Within r2SCAN+rVV10 fit to orders, tetragonal Mn2KPSe (space group I4mm, no. 107) (transition: Néel) is found to have a θCW (fit to energies of magnetic configurations) of -2639 K.